crystal	space group	theory	L*	CIELAB a*	yellowness (b*)	chroma in the CIE L*a*b* colour space
hexagonal AuPd5Sn3	P63/mcm	r²SCAN	77	1	7	7
hexagonal K3Nb8O21	P63/mcm	r²SCAN	45	1	-6	6
orthorhombic Ag5Sc6Zn	Immm	r²SCAN	67	7	-4	8
RuRhPt2	R3m	r²SCAN	91	0.00	3	3
tetragonal BiSi2Ti5	I4/mcm	r²SCAN	75	0.00	5	5
orthorhombic Ca2Ga3Zn5	Ibam	r²SCAN	78	-1	0.00	1
antiperovskite Fe3NNi	-	r²SCAN	74	-4	0.00	4
orthorhombic AsSc2Zn	Amm2	r²SCAN	67	-1	-3	3
hexagonal Al4Nb5	P63/mcm	r²SCAN	77	1	2	3
trigonal Ba2PtSn6	P-3m1	r²SCAN	79	1	1	2
tetragonal ordered YSb0.2As0.8	I4/m	r2SCAN+rVV10	67	1	0.00	1
orthorhombic GePRh2	Pmc21	r²SCAN	76	-2	2	2